Calculated properties

compound	symmetry	theory	remark	result
monoclinic terbium oxyhydroxide (TbO(OH))	P2_1/m, No. 11	r2SCAN meta-GGA	4f moments left out	net magnetic moment μ 0.00 Bohr magnetons per atom
Ag5Au3Hg4P8	P2/m	HSE06 hybrid DFT	-	theoretical direct band gap 0.33 eV